Calculations on Sr2Zn3Ga4Si (P-4m2) (+1.6% biaxial strain in the (001) plane, other dimensions held) with DFT (PBEsol) (remark: doubtful) yield a near-Fermi-level density of states (DOS, window half-width ≈ 0.2 eV) of 0.277 states/eV per atom and a strain energy of 3.416 meV/atom. Calculations on Al2AgS4 (P-42m) with optB88-vdW yield a near-Fermi-level density of states (DOS, window half-width ≈ 0.2 eV) of 0.584 states/eV per atom. Calculations on ordered Ta0.5Nb0.5Pd3 (P-6m2) with r2SCAN+rVV10 yield a near-Fermi-level density of states (DOS, window half-width ≈ 0.2 eV) of 0.487 states/eV per atom. Calculations on SrPtAg4 (P-6m2) with HSE06 hybrid DFT yield a near-Fermi-level density of states (DOS, window half-width ≈ 0.2 eV) of 0.229 states/eV per atom. With DFT (PBEsol), we obtain for CoBa3 (Cmmm) a near-Fermi-level density of states (DOS, window half-width ≈ 0.2 eV) of 0.991 states/eV per atom and a ⟨vF⟩ of 2.559 10⁵ m/s. With DFT (PBEsol), we obtain for SnZnS (P3m1) (in the HgSnS lattice) a near-Fermi-level density of states (DOS, window half-width ≈ 0.2 eV) of 0.351 states/eV per atom and a ⟨vF⟩ of 6.621 10⁵ m/s. Calculations on Al3Ag3Zr2Sc (Amm2) with PBEsol+SOC yield a near-Fermi-level density of states (DOS, window half-width ≈ 0.2 eV) of 0.546 states/eV per atom. With MS0, we obtain for Mo5Ti2 (R-3m) a near-Fermi-level density of states (DOS, window half-width ≈ 0.2 eV) of 0.752 states/eV per atom.